Calculations on free-standing monolayer h-BN with a Stone-Wales defect and one adsorbed Fe atom (at its deepest site) with r²SCAN+rVV10 (remark: the atom heals the defect) yield a height above the sheet's mid-plane of 2.24 Å, a Bader charge of Fe of 0.12 e, a Hirshfeld moment of Fe of 3.92 μB, a net spin moment of 4 μB, a shortest Fe-N distance of 2.20 Å and a shortest Fe-B distance of 2.44 Å.
Calculations on single Cr atom on S-deficient freestanding monolayer 1H-WS₂, two neighbouring S atoms removed from the top surface (where it lands from below) with r²SCAN+rVV10 (remark: this method missed its lab check) yield a height above the sheet's mid-plane of -3.01 Å.
With r²SCAN+rVV10, we obtain for one Li atom on free-standing monolayer 1T-PtSe2 with one Pt vacancy (where it lands from below) (remark: this method missed its lab check) a height above the sheet's mid-plane of -1.82 Å.
With r²SCAN+rVV10, we obtain for one Ga atom on a free-standing octahedral (1T) SnS₂ monolayer missing one S atom from its upper face (where it lands from above) (remark: this method missed its lab check) a height above the sheet's mid-plane of 2.73 Å.
With r²SCAN+rVV10, we obtain for individual K atom on a free-standing 1H-MoS₂ membrane with a defect cut from its upper face by removing one Mo and three S atoms bonded to it (where it lands from below) (remark: this method missed its lab check) a height above the sheet's mid-plane of -3.27 Å.
Calculations on one Al atom on a free-standing octahedral (1T) HfSe₂ monolayer missing one Se atom from its upper face (at the transition state for passing through) with r²SCAN+rVV10 yield a height above the sheet's mid-plane of -2.08 Å, a Bader charge of Al of 1.86 e, a shortest Al-Se distance of 2.32 Å, a shortest Al-Hf distance of 3.11 Å and a deformation energy of the sheet of 1.47 eV.
With r²SCAN+rVV10, we obtain for single Ag atom on freestanding h-BN monolayer with a 21.8° tilt grain boundary of pentagon-heptagon (5-7) pairs containing N-N bonds (at the transition state for passing through) a height above the sheet's mid-plane of 0.16 Å, a Bader charge of Ag of 0.68 e, a Hirshfeld moment of Ag of 0.30 μB, a net spin moment of 1 μB, a shortest Ag-N distance of 2.00 Å and a shortest Ag-B distance of 2.14 Å.
With rev-vdW-DF2, we obtain for one gallium atom on an unsupported 1H-phase TaS₂ monolayer with one sulfur vacancy on the upper side (where it lands from below) (remark: the same calculation in r2SCAN+rVV10 missed its lab check) a height above the sheet's mid-plane of -3.40 Å.
With r²SCAN+rVV10, we obtain for one lead atom on an unsupported 1H-phase MoS₂ monolayer with one sulfur vacancy on the upper side (where it lands from below) (remark: this method missed its lab check) a height above the sheet's mid-plane of -3.39 Å.
With r²SCAN+rVV10, we obtain for W adatom on free-standing O-doped 1H-MoS₂ monolayer (one upper-face S replaced by O) (where it lands from above) (remark: this method missed its lab check; the atom pulls one of the sheet's from its place) a height above the sheet's mid-plane of 2.21 Å.
With r²SCAN+rVV10, we obtain for single Zn atom on Se-deficient freestanding monolayer 1H-WSe₂, two neighbouring Se atoms removed from the top surface (at the transition state for passing through) a height above the sheet's mid-plane of -1.38 Å, a Bader charge of Zn of 0.36 e, a Hirshfeld moment of Zn of 0.00 μB, a net spin moment of 0 μB, a shortest Zn-Se distance of 2.17 Å and a shortest Zn-W distance of 2.39 Å.
Calculations on one Pt atom on free-standing monolayer 1H-MoS2 with one S vacancy in the upper face, at 6% biaxial tension (at the transition state for passing through) with r²SCAN+rVV10 yield a height above the sheet's mid-plane of 0.53 Å, a Bader charge of Pt of -0.20 e, a Hirshfeld moment of Pt of 0.01 μB, a net spin moment of 0 μB, a shortest Pt-S distance of 2.24 Å and a shortest Pt-Mo distance of 2.57 Å.
With r²SCAN+rVV10, we obtain for single Au atom on free-standing monolayer 1H-WSe₂ with a single W vacancy (where it lands from below) (remark: this method missed its lab check) a height above the sheet's mid-plane of -0.49 Å.
With r²SCAN+rVV10, we obtain for one Cr atom on a free-standing octahedral (1T) HfSe₂ monolayer missing one Se atom from its upper face (at the transition state for passing through) a height above the sheet's mid-plane of 0.34 Å, a Bader charge of Cr of 0.38 e, a Hirshfeld moment of Cr of 4.45 μB, a net spin moment of 6 μB, a shortest Cr-Se distance of 2.70 Å and a shortest Cr-Hf distance of 2.72 Å.
With r²SCAN+rVV10, we obtain for Ru adatom on free-standing 1T-phase PtSe₂ monolayer with a single Pt monovacancy (where it lands from above) (remark: this method missed its lab check) a height above the sheet's mid-plane of 2.35 Å.
Calculations on single Li atom on freestanding h-BN monolayer with a 21.8° tilt grain boundary of pentagon-heptagon (5-7) pairs containing N-N bonds (where it lands from above) with r²SCAN+rVV10 (remark: this method missed its lab check) yield a height above the sheet's mid-plane of 2.13 Å.
Calculations on individual K atom on a free-standing 1H-WSe₂ membrane with a defect cut from its upper face by removing one W and three Se atoms bonded to it (where it lands from above) with r²SCAN+rVV10 (remark: this method missed its lab check) yield a height above the sheet's mid-plane of 3.11 Å.
With r²SCAN+rVV10, we obtain for single Cr atom on S-deficient freestanding monolayer 1H-MoS₂, two neighbouring S atoms removed from the top surface (where it lands from above) (remark: this method missed its lab check) a height above the sheet's mid-plane of 2.06 Å.
Calculations on one magnesium atom on an unsupported 1H-phase MoTe₂ monolayer with one tellurium vacancy on the upper side (at the transition state for passing through) with r²SCAN+rVV10 yield a height above the sheet's mid-plane of -1.72 Å, a Bader charge of Mg of 1.57 e, a Hirshfeld moment of Mg of 0.03 μB, a net spin moment of 0 μB, a shortest Mg-Te distance of 2.48 Å and a shortest Mg-Mo distance of 2.67 Å.
Calculations on single Ca atom on freestanding h-BN monolayer with a 21.8° tilt grain boundary of pentagon-heptagon (5-7) pairs containing N-N bonds (where it lands from below) with r²SCAN+rVV10 (remark: this method missed its lab check) yield a height above the sheet's mid-plane of -2.00 Å.
With r²SCAN+rVV10, we obtain for one K atom on free-standing monolayer 1T-PtS2 with one S vacancy in the upper face (at the transition state for passing through) a height above the sheet's mid-plane of -0.35 Å, a Bader charge of K of 0.74 e, a Hirshfeld moment of K of 0.04 μB, a net spin moment of 1 μB, a shortest K-S distance of 2.76 Å and a shortest K-Pt distance of 2.78 Å.
With rev-vdW-DF2, we obtain for one platinum atom on an unsupported 1H-phase TaS₂ monolayer with one sulfur vacancy on the upper side (where it lands from above) (remark: the same calculation in r2SCAN+rVV10 missed its lab check) a height above the sheet's mid-plane of 1.58 Å.
Calculations on individual Ir atom on a free-standing 1H-MoSe₂ membrane with a defect cut from its upper face by removing one Mo and three Se atoms bonded to it (where it lands from below) with r²SCAN+rVV10 (remark: this method missed its lab check) yield a height above the sheet's mid-plane of -0.43 Å.
Calculations on one iron atom on an unsupported 1H-phase MoSe₂ monolayer with one selenium vacancy on the upper side (where it lands from below) with r²SCAN+rVV10 (remark: this method missed its lab check) yield a height above the sheet's mid-plane of -2.68 Å.
Calculations on one Cu atom on free-standing monolayer 1H-MoS2 with one S vacancy in the upper face, at 2% biaxial tension (where it lands from below) with r²SCAN+rVV10 (remark: this method missed its lab check) yield a height above the sheet's mid-plane of -2.64 Å.
With r²SCAN+rVV10, we obtain for one In atom on free-standing monolayer 1H-MoSe2 with one Se vacancy in the upper face (where it lands from above) (remark: this method missed its lab check) a height above the sheet's mid-plane of 2.81 Å.
Calculations on one In atom on free-standing monolayer 1T-HfSe2 with one Se vacancy in the upper face (where it lands from above) with r²SCAN+rVV10 (remark: this method missed its lab check) yield a height above the sheet's mid-plane of 2.40 Å.
Calculations on one Sr atom on a free-standing octahedral (1T) SnS₂ monolayer missing one S atom from its upper face (where it lands from below) with r²SCAN+rVV10 (remark: this method missed its lab check) yield a height above the sheet's mid-plane of -3.41 Å.
With r²SCAN+rVV10, we obtain for InSe monolayer, free-standing, with one top-side Se point vacancy and one Pd atom (where it lands from above) (remark: this method missed its lab check) a height above the sheet's mid-plane of 2.90 Å.
With r²SCAN+rVV10, we obtain for one Rh atom on free-standing monolayer 1H-MoS2 with O in place of one S of the upper face (where it lands from above) (remark: this method missed its lab check) a height above the sheet's mid-plane of 2.63 Å.
With r²SCAN+rVV10, we obtain for one Sn atom on free-standing monolayer 1H-WS2 with one S vacancy in the upper face (where it lands from above) (remark: this method missed its lab check) a height above the sheet's mid-plane of 2.36 Å.
With r²SCAN+rVV10, we obtain for one Sb atom on a free-standing octahedral (1T) ZrS₂ monolayer missing one S atom from its upper face (where it lands from below) (remark: this method missed its lab check) a height above the sheet's mid-plane of -3.01 Å.